an extra Ru atom in borophosphosilicate glass with three B and two P to 14 Si (charge -1, Fermi level at mid-gap, mean over cells' lowest sites) was studied in PBEsol on r2SCAN geometries (remark: not checked against measurements; the glass is a bond-switching model), where its solution energy relative to bulk Ru equals 5.64 eV and its insertion energy relative to an isolated Ru atom equals -2.13 eV. Within HSE06 ΔSCF on r2SCAN+rVV10 geometries, a surface Si atom (bonded to 4 O; 2.2 Å below the adsorbate-free surface's top heavy atom) beside reacted Cl2 (split into CH3Cl (with CH3 from the slab, with no bond to the surface) and Cl (on Si)) on amorphous SiO2 surface with Si-CH3 species at an areal density of 4.1 nm⁻² (adsorption density 0.69 nm⁻²) (remark: its lab check passed, but had no case like this; one small patch, and a learned potential made the glass; other products may be lower) is found to have a Si 2p3/2 BE (vs. E_vac of the adsorbate-free surface, one-point calibration to experiment) of 108.11 eV and an EB(Si 2p3/2) − EB(substrate Si 2p3/2) of 0.01 eV. SiBr2CH3(ads) on Si-terminated MoSi2(112), tetragonal phase was studied in rev-vdW-DF2 (remark: some starts fell apart, so it may be short-lived), where its sum of net atomic Bader charges over the adsorbate equals -0.15 e, its ΔWF on adsorption, 1.24 nm² per adsorbate equals 0.12 eV and its highest harmonic wavenumber of the adsorbate equals 3035 cm⁻¹. Within DFT (r2SCAN), the polar Pca2₁ phase of Hf0.5Zr0.5O2 with 6.25 cat.% Y and compensating vacancies on 1.56% of O sites (ε_biax = +1%, (001) film, one Hf15Zr15Y2O63 SQS, monodomain, axes: 1 long, 3 along P (P = 0 in fluorite)) (remark: not checked against measurements) is found to have a substrate-clamped piezoelectric constant d33,f in the out-of-plane direction of -4.29 pm/V. Within ωB97M-V//ωB97X-D3(BJ), gaseous BH(NHtBu) (name: (tert-butylamido)hydridoboron) (remark: not checked against measurements; the ion is at best metastable) is found to have an AEA of -0.01 eV. RuO2Br2⁻(g) → RuO2Br⁻(g) + Br(g) was studied in ωB97M-V//ωB97X-D3(BJ) (remark: not checked against measurements), where its ΔE_diss(0 K) equals 1.84 eV. Within LAK on r2SCAN geometries, a Ga atom (bonded to 5 O at 1.91 to 1.99 Å) in low-density a-InGaZnO4 (ρ = 5.53 g/cm³) (quenched structure 2, no defects) (remark: such values missed their lab check; a learned potential made the glass) is found to have a ⁷¹Ga QCC (C_Q) of 15.7 MHz. NbNiB (space group Cmcm) (r2SCAN structure, axes c < a < b) was studied in hybrid DFT (HSE06), where its ballistic conductance per unit area across the (001) plane equals 0.424 ×10¹⁵ S/m², its ballistic conductance per unit area across the (100) plane equals 0.445 ×10¹⁵ S/m², its ballistic conductance per unit area across the (010) plane equals 0.268 ×10¹⁵ S/m², its ballistic conductance per unit area across the (110) plane equals 0.440 ×10¹⁵ S/m², its ballistic conductance per unit area across the (101) plane equals 0.422 ×10¹⁵ S/m² and its ballistic conductance per unit area across the (011) plane equals 0.417 ×10¹⁵ S/m². polar orthorhombic (Pca21) ZrO2 with La on 6.25% of the cation sites and Ta on 6.25% of the cation sites ((001) film at +2% biaxial strain, one quasi-random Zr28La2Ta2O64 cell, single domain, axis 1 the long one and 3 along the polarization as counted from fluorite) was studied in r2SCAN+rVV10 (remark: not checked against measurements), where its stress-form piezoelectric constant (e33) equals -2.62 C m⁻², its stress-form piezoelectric constant (e31) equals -3.86 C m⁻², its stress-form piezoelectric constant (e32) equals -2.50 C m⁻², its stress-form piezoelectric constant (e15) equals -0.65 C m⁻² and its stress-form piezoelectric constant (e24) equals 0.52 C m⁻². The mean line of the regular Al atoms inside the amorphous Al2O3 in a stack of Al2O3/cation-terminated In0.5Ga0.5As(001) was studied in r2SCAN ΔSCF on HSE06 geometries (remark: one small model of the interface; the alloy is an ordered stand-in), where its Al 2p XPS binding energy from the valence-band edge of In0.5Ga0.5As, calibrated with one measured peak equals 74.25 eV. the first transition state in the aqueous cleavage of the Si-O bond of Si(CH2NH2)(OH)2-OSiH3 (a cluster model of a low-k film or a silane's monolayer) by HF with H3O⁺ (3 further explicit waters, etchant at 1 mol/L, its parts already together, associative path; at this point: Si-F forms) was studied in ωB97M-V/SMD//B3LYP-D4, where its Si–O(leaving group) Wiberg bond index equals 0.67, its net atomic charge of the silicon centre from intrinsic atomic orbitals equals 1.81 e, its q_IAO(leaving O) equals -1.02 e and its Si-F WBO (bond being formed) equals 0.22. Within rev-vdW-DF2, the sublimation 1/2 In2(C7H17N2O)2(Me)4(s) → InC9H23N2O(g) (C7H17N2O has SMILES CN(C)CC([O-])CN(C)C) (molecular crystal, space group P-1, 1 formula unit per primitive cell, an ordered model of a disordered crystal) (remark: this method missed its lab check on differences between like compounds) is found to have a ΔZPVE (solid → vapor) of -3.8 kJ/mol. Within LAK on r2SCAN geometries, an In atom (bonded to 5 O and 1 H; to 5 O without the defect; 2.10 Å from the defect) at an O vacancy holding two H (charge 0; as two H on metals; the missing O was bonded to 3 In and 1 Zn; nearest metals In at 2.1 Å, In at 2.1 Å, In at 2.1 Å, In at 3.3 Å and In at 3.8 Å) in amorphous In-Ga-Zn oxide (In:Ga:Zn = 4:1:1) (remark: such values missed their lab check, which had only other elements; a learned potential made the glass; includes a lasting rearrangement of the glass) is found to have a C_Q (e²qQ/h) of ¹¹⁵In of -117 MHz. Within harmonic transition-state theory on optB88-vdW//rev-vdW-DF2, the reaction Rh(CH2CHCH2)3* → Rh(CH2CHCH2)2* + CH2CHCH2* on Al/Rh-terminated RhAl(110) (remark: the same calculation in rev-vdW-DF2 missed its lab check on barriers; only an estimate, as no saddle converged) is found to have a log10 of the forward rate constant in s⁻¹ at 200 °C of 5.4, a log10 of the forward rate constant in s⁻¹ at 300 °C of 6.7, a log10 of the forward rate constant in s⁻¹ at 400 °C of 7.6, a log10(k_rev/s⁻¹) at 300 °C, per site at unit coverages of -12.6 and a log10 of the reaction probability per incident gas molecule at 300 °C of -3.8. Within hybrid DFT (HSE06), KNi2In9 (space group P6/mmm) (crystal structure from r2SCAN) is found to have an average Fermi velocity of 8.46 ×10⁵ m/s. An ordered monolayer of the alkyne C10H18 (R-C≡CH → RCC* + ½ H2, R = octyl) on clean gold (111) surface (packing density 3.92 molecules/nm², 2 per supercell) was studied in optB88-vdW on rev-vdW-DF2 geometries (remark: not checked against measurements; noisy by about 0.05 eV; without the herringbone reconstruction), where its WF of the uncoated surface equals 5.51 eV. An isolated [001] wire in vacuum, 0.96 nm in diameter, of copper dialuminide (CuAl2) (space group I4/mcm) (24 atoms per unit cell, composition Al16Cu8) was studied in DFT (r2SCAN), where its fractional coordination loss 1 − ⟨Z⟩/Z_bulk of the ideal cut (neighbors within 3.06 Å) equals 23 % and its share of atoms with fewer nearest neighbours than in the bulk (ideal cut) equals 75 %. the gas-phase dissociation WOF4(NHMe2) → WF4(NHMe2) + O was studied in B2GP-PLYP-D3(BJ)//ωB97X-D3(BJ) (remark: not checked against measurements), where its bond dissociation energy at 0 K equals 7.48 eV. An S atom (bonded to O and 2 Cl) of intact adsorbed SOCl2 on bare Si(100), with buckled dimers (p(2×2)) (coverage 0.85 per nm²) was studied in r2SCAN on r2SCAN+rVV10 geometries (remark: at best metastable, as a reacted form is lower; a bond of the surface opens; less sure, as electrons probably drifted into a level that the hole pulls down), where its final-state partial charge on S from Bader analysis, including the charge of the core hole equals 0.57 e and its adsorbate Bader electron gain in the core-hole state (overstates charge transfer) equals 0.90. Within LAK on r2SCAN geometries, an O atom (neighbours Ga at 1.85 Å (which has 3 O), Ga at 1.88 Å (4 O), Zn at 1.93 Å (4 O); 3.45 Å from the defect) at an O vacancy (charge +1; the missing O was bonded to 1 Ga and 2 Zn; nearest metals Ga at 1.8 Å, Zn at 2.0 Å, Zn at 2.7 Å, Zn at 2.8 Å and Zn at 2.8 Å) in amorphous Ga-Zn-O with Ga:Zn = 1:5 (remark: not checked against measurements; a learned potential made the glass; this form is never the stable one in HSE06) is found to have a ¹⁷O a_iso of -41.4 MHz, a ¹⁷O HFC tensor principal value of least magnitude of -31.8 MHz, an intermediate-magnitude principal value of the ¹⁷O hyperfine tensor of -32.0 MHz and a ¹⁷O hyperfine principal value (largest in magnitude) of -60.2 MHz. NbOI2-type monolayer NbOI2 (at +2% strain along the metal-oxygen chain axis with the other axis held, relaxed from a polar start) was studied in DFT (LDA) (remark: not checked against measurements), where its lattice constant along the metal-oxygen chain axis equals 3.910 Å, its lattice constant along the halogen-bridged axis equals 7.402 Å, its thickness d (outermost atomic plane to outermost atomic plane) equals 4.52 Å, its metal dimerization (long minus short metal-metal distance across the halogen bridges) equals 1.223 Å, its in-plane polarization P_2D equals 125 pC/m and its Z_eff per metal atom over its polar displacement equals 9.7 e. Within r2SCAN-D4/SMD//B3LYP-D4 with 12 explicit outer waters, the complexation of aqueous Zr(OH)4(H2O)2 by C2H6O2 to form Zr(C2H5O2)(OH)3(H2O) plus 2 H2O (ligand, in any protonation state: ethylene glycol) (remark: not checked against measurements, and ωB97M-V/SMD's mean absolute error on binding constants is 1.8 log units) is found to have a log10(Keq) at T = 25 °C of 1.3. Within HSE06+rVV10 on r2SCAN+rVV10 geometries, one Zn atom on unsupported monolayer h-BN with a four-atom pore (one N and its three neighbours missing) (remark: the same calculation in r2SCAN+rVV10 missed its lab check) is found to have a binding strength at the deepest site, measured from the isolated atom (positive if bound) of 3.99 eV and an energy at the most stable site relative to an adatom on the pristine sheet of -3.85 eV. Within optB88-vdW//rev-vdW-DF2, CH2NH(ads) → CHNH(ads) + H(ads) on CoSi2(110) with mixed Co/Si termination (remark: the same calculation in rev-vdW-DF2 missed its lab check) is found to have a forward activation barrier from the adsorbed reactant of 0.70 eV and a transition-state energy relative to the gas-phase reactant of -1.30 eV.